Simulation summary

monoclinic P21/c HfO2 with 6.25% cation-site Tb doping and 1.56% of O sites vacant for charge compensation, fully relaxed, single Hf30Tb2O63 SQS
functional: DFT (r2SCAN)
remark: not checked against measurements
energy referenced to the polar Pca21 structure: -50.1 meV per formula unit

antipolar Pbca phase of HfO2 with 3.12% cation-site Y and 1.56% anion-site H substitution, fully relaxed, single Hf31YO63H SQS
functional: HSE06 on r2SCAN+rVV10 geometries
remark: not checked against measurements
energy referenced to the polar Pca21 structure: -11.0 meV per formula unit

yttrium- and hydrogen-doped tetragonal Hf0.5Zr0.5O2 (space group P42/nmc) with Y on 3.12% of the cation sites and H on 1.56% of the anion sites, fully relaxed, single Zr16Hf15YO63H SQS
functional: DFT-PBEsol
remark: the same calculation in r2SCAN+rVV10 missed its lab check
energy referenced to the polar Pca21 structure: 45.4 meV per formula unit

vanadium- and nitrogen-doped tetragonal ZrO2 (space group P42/nmc) with V on 6.25% of the cation sites and N on 3.12% of the anion sites, fully relaxed, single Zr30V2O62N2 SQS
functional: DFT-PBEsol
remark: the same calculation in r2SCAN+rVV10 missed its lab check
energy referenced to the polar Pca21 structure: 3.0 meV per formula unit

lanthanum- and hydrogen-doped HfO2 in the nonpolar Pbcn o-phase (3.12% of cation sites and 1.56% of anion sites, respectively), fully relaxed, single Hf31LaO63H SQS
functional: DFT (r2SCAN)
remark: not checked against measurements
energy referenced to the polar Pca21 structure: 23.4 meV per formula unit

antipolar Pbca phase of ZrO2 with 6.25% cation-site Y and 3.12% anion-site Cl substitution, fully relaxed, single Zr30Y2O62Cl2 SQS
functional: HSE06 on r2SCAN+rVV10 geometries
remark: not checked against measurements
energy referenced to the polar Pca21 structure: -10.6 meV per formula unit

aluminum- and hydrogen-doped tetragonal Hf0.5Zr0.5O2 (space group P42/nmc) with Al on 6.25% of the cation sites and H on 3.12% of the anion sites, fully relaxed, single Hf15Zr15Al2O62H2 SQS
functional: DFT (LDA)
remark: the same calculation in r2SCAN+rVV10 missed its lab check; the tetragonal cell is distorted, and is tetragonal only on average
energy referenced to the polar Pca21 structure: 6.9 meV per formula unit

tetragonal (P42/nmc) HfO2 with Sr on 6.25% of the cation sites and Mo on 6.25% of the cation sites, stress-free, one quasi-random Hf28Sr2Mo2O64 cell
functional: DFT (LDA)
remark: the same calculation in r2SCAN+rVV10 missed its lab check; the tetragonal cell is distorted, and is tetragonal only on average
energy referenced to the polar Pca21 structure: -4.4 meV per formula unit

monoclinic (P21/c) ZrO2 with Sc on 12.5% of the cation sites and Mo on 6.25% of the cation sites, stress-free, one quasi-random Zr26Sc4Mo2O64 cell
functional: DFT (r2SCAN)
remark: not checked against measurements
energy referenced to the polar Pca21 structure: -49.1 meV per formula unit

P21/c HfO2 with 3.12% of the cations replaced by Si and 3.12% by Ti, fully relaxed, single Hf30SiTiO64 SQS
functional: DFT (r2SCAN)
remark: not checked against measurements
energy referenced to the polar Pca21 structure: -60.4 meV per formula unit

monoclinic (P21/c) HfO2 with Ba on 3.12% of the cation sites and Nb on 6.25% of the cation sites, stress-free, one quasi-random Hf29Nb2BaO64 cell
functional: DFT (r2SCAN)
remark: not checked against measurements
energy referenced to the polar Pca21 structure: -50.9 meV per formula unit

Y/P co-doped tetragonal HfO2 (P42/nmc) with 6.25% Y and 6.25% P on the cation sites, fully relaxed, single Hf28Y2P2O64 SQS
functional: r2SCAN+rVV10
remark: this method missed its lab check; the tetragonal cell is distorted, and is tetragonal only on average
energy referenced to the polar Pca21 structure: -94.3 meV per formula unit

La/V co-doped tetragonal HfO2 (P42/nmc) with 6.25% La and 6.25% V on the cation sites, fully relaxed, single Hf28La2V2O64 SQS
functional: DFT (LDA)
remark: the same calculation in r2SCAN+rVV10 missed its lab check; the tetragonal cell is distorted, and is tetragonal only on average
energy referenced to the polar Pca21 structure: -22.6 meV per formula unit

monoclinic (P21/c) ZrO2 supercell with 6.25 Al atoms per 100 cation sites and 1.56 compensating vacancies per 100 O sites, with the dopants filling consecutive cation planes stacked along [001] of the polar phase, variable-cell relaxation to zero stress, Zr30Al2O63 supercell
functional: r2SCAN+rVV10
remark: not checked against measurements
energy referenced to the polar Pca21 structure: -24.3 meV per formula unit

tetragonal P42/nmc phase of ZrO2 with Sr on 3.12% of the cation sublattice, 1.56% of O sites vacant for charge compensation and a further 3.12% vacant without compensation, fully relaxed, single Zr31SrO61 SQS
functional: HSE06 on r2SCAN+rVV10 geometries
remark: the same calculation in r2SCAN+rVV10 missed its lab check
energy referenced to the polar Pca21 structure: 15.0 meV per formula unit